Calculated properties

We ran LAK on r²SCAN geometries on an O atom (bonded to 2 In and 1 Ga; 3.62 Å from the defect) at interstitial H (charge -1; as H on metal; nearest metals In at 1.7 Å, Ga at 2.9 Å, In at 3.0 Å, In at 3.4 Å and In at 3.4 Å) in amorphous In-Ga-Zn oxide (In:Ga:Zn = 3:1:2) (remark: such values missed their lab check; a learned potential made the glass; usually not the lowest form at this charge) and found that its electric quadrupole coupling constant C_Q of the O-17 nucleus is 4.21 MHz.
We ran r²SCAN on an O atom (bonded to 1 In and 2 Ga; 3.26 Å from the defect) at an O vacancy (charge +2; the missing O was bonded to 3 In and 1 Ga; nearest metals In at 2.0 Å, In at 2.2 Å, Ga at 2.8 Å, In at 2.8 Å and In at 3.5 Å) in a-InGaZnO4 obtained at a quenching rate of 270 K ps⁻¹ (remark: such values missed their lab check; a learned potential made the glass; the structure isn't a minimum in HSE06; includes a lasting rearrangement of the glass) and found that its electric quadrupole coupling constant C_Q of the O-17 nucleus is 5.68 MHz and its electric field gradient asymmetry parameter is 0.41.
We ran r²SCAN with semicore states on an O atom (bonded to 3 Ga at 1.86 to 1.95 Å) in amorphous form of Ga2O3 (defect-free, quenched sample 3) (remark: such values missed their lab check; a learned potential made the glass) and found that its electric quadrupole coupling constant C_Q of the O-17 nucleus is 4.99 MHz.
We ran r²SCAN with semicore states on an O atom (bonded to 2 In and 2 Zn at 1.95 to 2.48 Å) in indium zinc oxide (amorphous, 1 In per 1 Zn) (defect-free, quenched sample 3) (remark: such values missed their lab check; a learned potential made the glass) and found that its electric quadrupole coupling constant C_Q of the O-17 nucleus is 5.69 MHz.
We ran HSE06 on r²SCAN geometries on an O atom (bonded to 3 Ga; 3.06 Å from the defect) at an O vacancy holding one H (charge -1; as H on metal; the missing O was bonded to 3 Ga; nearest metals Ga at 2.1 Å, Ga at 2.2 Å, Ga at 2.3 Å, Ga at 3.1 Å and Ga at 3.7 Å) in indium gallium oxide (amorphous, 1 In per 5 Ga) (remark: such values missed their lab check; a learned potential made the glass; metals trap two of the electrons, and in HSE06 such forms are almost never as stable as charge +1; includes a lasting rearrangement of the glass) and found that its electric quadrupole coupling constant C_Q of the O-17 nucleus is 5.34 MHz.
We ran LAK on r²SCAN geometries on an O atom (bonded to 4 In; 3.32 Å from the defect) at an O vacancy holding two H (charge +2; as one H on metal and a hydroxyl; the missing O was bonded to 2 In and 2 Zn; nearest metals In at 2.0 Å, Zn at 2.1 Å, In at 2.7 Å, Zn at 3.3 Å and Zn at 3.4 Å) in indium zinc oxide (amorphous, 2 In per 1 Zn) (remark: such values missed their lab check; a learned potential made the glass) and found that its electric quadrupole coupling constant C_Q of the O-17 nucleus is -2.25 MHz.
When an O atom (bonded to 4 In at 2.07 to 2.30 Å) in a-In–Ga–Zn–O with cation ratio In:Ga:Zn = 10:1:1 (defect-free, quenched sample 2) is calculated with LAK on r²SCAN geometries (remark: such values missed their lab check; a learned potential made the glass), the electric quadrupole coupling constant C_Q of the O-17 nucleus is 1.20 MHz.
When an O atom (bonded to 2 Ga and 1 Zn; 3.92 Å from the defect) at interstitial H (charge -1; as a hydroxyl; nearest metals Zn at 2.3 Å, Ga at 2.3 Å, Ga at 2.5 Å, Ga at 3.2 Å and Zn at 3.3 Å) in amorphous Ga-Zn oxide (Ga:Zn = 1:1) is calculated with r²SCAN (remark: such values missed their lab check; a learned potential made the glass; it may ionize in a larger cell; metals trap two of the electrons, and in HSE06 such forms are almost never as stable as charge +1; includes a lasting rearrangement of the glass; the sign means little, as η is near 1), the electric quadrupole coupling constant C_Q of the O-17 nucleus is -4.87 MHz and the electric field gradient asymmetry parameter is 0.96.
We ran LAK on r²SCAN geometries on an O atom (bonded to 2 In and 2 Zn; 2.63 Å from the defect) at an O vacancy holding one H (charge -1; as H on metal; the missing O was bonded to 3 In and 1 Zn; nearest metals In at 2.0 Å, In at 2.1 Å, Zn at 2.3 Å, In at 2.5 Å and Zn at 3.3 Å) in amorphous In-Ga-Zn oxide (In:Ga:Zn = 2:1:1) (remark: such values missed their lab check; a learned potential made the glass; it may ionize in a larger cell; metals trap two of the electrons, and in HSE06 such forms are almost never as stable as charge +1; includes a lasting rearrangement of the glass) and found that its electric quadrupole coupling constant C_Q of the O-17 nucleus is -1.44 MHz.
When an O atom (bonded to 3 In and 1 Ga at 1.89 to 2.28 Å) in a-In–Ga–Zn–O with cation ratio In:Ga:Zn = 2:1:2 (defect-free, quenched sample 3) is calculated with LAK on r²SCAN geometries (remark: such values missed their lab check; a learned potential made the glass), the electric quadrupole coupling constant C_Q of the O-17 nucleus is 2.01 MHz.
We ran r²SCAN on an O atom (bonded to 3 In at 2.06 to 2.14 Å) in indium gallium oxide (amorphous, 3 In per 1 Ga) (defect-free, quenched sample 3) (remark: such values missed their lab check; a learned potential made the glass) and found that its electric quadrupole coupling constant C_Q of the O-17 nucleus is 3.73 MHz and its electric field gradient asymmetry parameter is 0.62.
We ran r²SCAN on an O atom (bonded to 4 Zn at 1.90 to 2.03 Å) in a-In–Ga–Zn–O with cation ratio In:Ga:Zn = 5:1:6 (defect-free, quenched sample 2) (remark: such values missed their lab check; a learned potential made the glass) and found that its electric quadrupole coupling constant C_Q of the O-17 nucleus is -3.56 MHz and its electric field gradient asymmetry parameter is 0.53.
When an O atom (bonded to 3 In and 1 Zn; 2.56 Å from the defect) at interstitial H (charge -1; as a hydroxyl; nearest metals In at 2.5 Å, Zn at 2.7 Å, In at 2.7 Å, In at 2.8 Å and In at 3.1 Å) in amorphous In-Ga-Zn oxide (In:Ga:Zn = 3:1:1) is calculated with LAK on r²SCAN geometries (remark: such values missed their lab check; a learned potential made the glass; it may ionize in a larger cell; metals trap two of the electrons, and in HSE06 such forms are almost never as stable as charge +1; includes a lasting rearrangement of the glass), the electric quadrupole coupling constant C_Q of the O-17 nucleus is 1.99 MHz.
We ran HSE06 on r²SCAN geometries on an O atom (bonded to 3 Zn; to 4 Zn without the defect; 4.00 Å from the defect) at an O vacancy (charge 0; the missing O was bonded to 4 Zn; nearest metals Zn at 1.5 Å, Zn at 1.6 Å, Zn at 2.3 Å, Zn at 2.4 Å and Zn at 3.6 Å) in gallium zinc oxide (amorphous, 1 Ga per 5 Zn) (remark: such values missed their lab check; a learned potential made the glass; the sign means little, as η is near 1) and found that its electric quadrupole coupling constant C_Q of the O-17 nucleus is 2.77 MHz.
We ran r²SCAN on an O atom (bonded to 2 Ga; 2.81 Å from the defect) at an O vacancy (charge 0; the missing O was bonded to 3 Ga; nearest metals Ga at 1.6 Å, Ga at 1.7 Å, Ga at 2.4 Å, Ga at 2.8 Å and Zn at 3.1 Å) in gallium zinc oxide (amorphous, 2 Ga per 1 Zn) (remark: such values missed their lab check; a learned potential made the glass; includes a lasting rearrangement of the glass) and found that its electric quadrupole coupling constant C_Q of the O-17 nucleus is -5.18 MHz and its electric field gradient asymmetry parameter is 0.82.
When an O atom (bonded to 2 Ga and 2 Zn; 3.09 Å from the defect) at interstitial H (charge -1; as a hydroxyl; nearest metals Zn at 2.4 Å, Zn at 2.5 Å, Ga at 2.5 Å, Ga at 2.8 Å and In at 3.2 Å) in a-In–Ga–Zn–O with cation ratio In:Ga:Zn = 1:1:4 is calculated with r²SCAN (remark: such values missed their lab check; a learned potential made the glass; it may ionize in a larger cell; metals trap two of the electrons, and in HSE06 such forms are almost never as stable as charge +1; includes a lasting rearrangement of the glass), the electric quadrupole coupling constant C_Q of the O-17 nucleus is 4.66 MHz and the electric field gradient asymmetry parameter is 0.21.
We ran LAK on r²SCAN geometries on an O atom (bonded to 4 Zn; 3.30 Å from the defect) at an O vacancy holding one H (charge -1; as H on metal; the missing O was bonded to 1 Ga and 3 Zn; nearest metals Ga at 1.8 Å, Zn at 1.9 Å, Zn at 2.2 Å, Zn at 2.6 Å and Zn at 3.3 Å) in a-In–Ga–Zn–O with cation ratio In:Ga:Zn = 1:3:6 (remark: such values missed their lab check; a learned potential made the glass; metals trap two of the electrons, and in HSE06 such forms are almost never as stable as charge +1) and found that its electric quadrupole coupling constant C_Q of the O-17 nucleus is -1.43 MHz.
When an O atom (bonded to 1 Ga and 3 Zn at 1.90 to 2.09 Å) in a-In–Ga–Zn–O with cation ratio In:Ga:Zn = 1:1:2 (defect-free, quenched sample 3) is calculated with HSE06 on r²SCAN geometries (remark: such values missed their lab check; a learned potential made the glass), the electric quadrupole coupling constant C_Q of the O-17 nucleus is -4.29 MHz.
When an O atom (of a hydroxyl; neighbours Zn at 1.99 Å (which has 4 O), In at 2.26 Å (6 O), In at 2.47 Å (4 O); H at 0.969 Å; 0.97 Å from the defect) at interstitial H (charge -1; as a hydroxyl; nearest metals Zn at 2.2 Å, In at 2.5 Å, In at 2.6 Å, Ga at 2.7 Å and Zn at 2.7 Å) in a-In–Ga–Zn–O with cation ratio In:Ga:Zn = 2:2:1 is calculated with HSE06 on r²SCAN geometries (remark: such values missed their lab check; a learned potential made the glass; metals trap two of the electrons, and in HSE06 such forms are almost never as stable as charge +1; includes a lasting rearrangement of the glass), the electric quadrupole coupling constant C_Q of the O-17 nucleus is -6.23 MHz and the electric field gradient asymmetry parameter is 0.57.
We ran r²SCAN with semicore states on an O atom (bonded to 3 In and 1 Zn at 2.04 to 2.34 Å) in a-In–Ga–Zn–O with cation ratio In:Ga:Zn = 4:2:3 (defect-free, quenched sample 4) (remark: such values missed their lab check; a learned potential made the glass) and found that its electric quadrupole coupling constant C_Q of the O-17 nucleus is -0.68 MHz.
When an O atom (bonded to 2 In, 1 Ga and 1 Zn at 1.90 to 2.35 Å) in a-In–Ga–Zn–O with cation ratio In:Ga:Zn = 5:1:3 (defect-free, quenched sample 4) is calculated with r²SCAN (remark: such values missed their lab check; a learned potential made the glass), the electric quadrupole coupling constant C_Q of the O-17 nucleus is 2.63 MHz and the electric field gradient asymmetry parameter is 0.48.
When an O atom (bonded to 2 In, 1 Ga and 1 Zn at 1.95 to 2.19 Å) in a-In–Ga–Zn–O with cation ratio In:Ga:Zn = 3:2:1 (defect-free, quenched sample 2) is calculated with r²SCAN (remark: such values missed their lab check; a learned potential made the glass), the electric quadrupole coupling constant C_Q of the O-17 nucleus is 1.81 MHz and the electric field gradient asymmetry parameter is 0.63.
When an O atom (bonded to 1 In and 2 Ga; 3.01 Å from the defect) at an O vacancy (charge 0; the missing O was bonded to 1 In, 1 Ga and 2 Zn; nearest metals Ga at 1.5 Å, Zn at 1.5 Å, Zn at 2.3 Å, In at 2.7 Å and Ga at 3.4 Å) in amorphous In-Ga-Zn oxide (In:Ga:Zn = 1:3:2) is calculated with r²SCAN (remark: such values missed their lab check; a learned potential made the glass), the electric quadrupole coupling constant C_Q of the O-17 nucleus is 5.52 MHz and the electric field gradient asymmetry parameter is 0.39.
When an O atom (bonded to 4 In; 3.06 Å from the defect) (the lower in coupling of 2 such) at an O vacancy holding two H (charge 0; as two H on metals; the missing O was bonded to 4 In; nearest metals In at 2.1 Å, In at 2.4 Å, In at 2.7 Å, In at 2.8 Å and In at 3.5 Å) in amorphous form of In2O3 is calculated with r²SCAN (remark: such values missed their lab check; a learned potential made the glass; includes a lasting rearrangement of the glass; the sign means little, as η is near 1), the electric quadrupole coupling constant C_Q of the O-17 nucleus is 1.46 MHz and the electric field gradient asymmetry parameter is 0.96.
When an O atom (bonded to 1 In, 1 Ga and 2 Zn; to 2 In and 2 Zn without the defect; 2.94 Å from the defect) at interstitial H (charge +1; as a hydroxyl; nearest metals Zn at 2.3 Å, Zn at 2.3 Å, Zn at 2.7 Å, Zn at 2.7 Å and Ga at 2.8 Å) in amorphous In-Ga-Zn oxide (In:Ga:Zn = 2:1:3) is calculated with LAK on r²SCAN geometries (remark: such values missed their lab check; a learned potential made the glass; the sign means little, as η is near 1), the electric quadrupole coupling constant C_Q of the O-17 nucleus is 1.84 MHz.
When an O atom (of a hydroxyl; neighbours Ga at 2.00 Å (which has 4 O), In at 2.28 Å (5 O), Zn at 2.37 Å (5 O); H at 0.974 Å; 0.97 Å from the defect) at interstitial H (charge +1; as a hydroxyl; nearest metals Ga at 2.4 Å, Zn at 2.8 Å, In at 2.8 Å, In at 3.4 Å and In at 3.5 Å) in amorphous In-Ga-Zn oxide (In:Ga:Zn = 2:3:1) is calculated with LAK on r²SCAN geometries (remark: such values missed their lab check; a learned potential made the glass; the sign means little, as η is near 1), the electric quadrupole coupling constant C_Q of the O-17 nucleus is -6.17 MHz and the electric field gradient asymmetry parameter is 0.80.
We ran LAK on r²SCAN geometries on an O atom (bonded to 4 In at 2.12 to 2.36 Å) in indium zinc oxide (amorphous, 5 In per 1 Zn) (defect-free, quenched sample 1) (remark: such values missed their lab check; a learned potential made the glass) and found that its electric quadrupole coupling constant C_Q of the O-17 nucleus is 2.61 MHz.
When an O atom (neighbours Zn at 1.86 Å (which has 3 O), Ga at 1.87 Å (4 O), Ga at 1.97 Å (4 O); 2.21 Å from the defect) at an O vacancy (charge +2; the missing O was bonded to 1 Ga and 3 Zn; nearest metals Ga at 2.1 Å, Zn at 2.2 Å, Zn at 2.4 Å, Zn at 3.1 Å and Zn at 3.1 Å) in gallium zinc oxide (amorphous, 1 Ga per 2 Zn) is calculated with LAK on r²SCAN geometries (remark: such values missed their lab check; a learned potential made the glass; the sign means little, as η is near 1), the electric quadrupole coupling constant C_Q of the O-17 nucleus is 4.80 MHz and the electric field gradient asymmetry parameter is 0.99.
We ran HSE06 on r²SCAN geometries on an O atom (bonded to 2 In and 1 Ga at 1.81 to 2.11 Å) (the higher in coupling of 2 such) in a-In–Ga–Zn–O with cation ratio In:Ga:Zn = 1:2:1 (defect-free, quenched sample 2) (remark: such values missed their lab check; a learned potential made the glass) and found that its electric quadrupole coupling constant C_Q of the O-17 nucleus is 5.72 MHz.
When an O atom (bonded to 4 In; 3.02 Å from the defect) at an O vacancy holding one H (charge -1; as H on metal; the missing O was bonded to 1 In and 3 Zn; nearest metals In at 1.9 Å, Zn at 1.9 Å, Zn at 2.3 Å, Zn at 2.4 Å and Zn at 3.6 Å) in indium zinc oxide (amorphous, 1 In per 2 Zn) is calculated with LAK on r²SCAN geometries (remark: such values missed their lab check; a learned potential made the glass; it may ionize in a larger cell; metals trap two of the electrons, and in HSE06 such forms are almost never as stable as charge +1), the electric quadrupole coupling constant C_Q of the O-17 nucleus is 1.69 MHz.
When an O atom (bonded to 1 In and 2 Ga; 3.25 Å from the defect) at an O vacancy (charge 0; the missing O was bonded to 3 In; nearest metals In at 1.8 Å, In at 2.0 Å, In at 2.0 Å, Ga at 3.2 Å and In at 3.6 Å) in amorphous In-Ga oxide (In:Ga = 1:1) is calculated with r²SCAN (remark: such values missed their lab check; a learned potential made the glass), the electric quadrupole coupling constant C_Q of the O-17 nucleus is 6.68 MHz and the electric field gradient asymmetry parameter is 0.28.
When an O atom (bonded to 3 In and 1 Zn; 3.47 Å from the defect) at an O vacancy (charge +2; the missing O was bonded to 3 In and 1 Zn; nearest metals In at 2.4 Å, In at 2.4 Å, In at 2.5 Å, Zn at 2.5 Å and Zn at 3.2 Å) in amorphous In-Ga-Zn oxide (In:Ga:Zn = 4:1:1) is calculated with LAK on r²SCAN geometries (remark: such values missed their lab check; a learned potential made the glass), the electric quadrupole coupling constant C_Q of the O-17 nucleus is -1.48 MHz.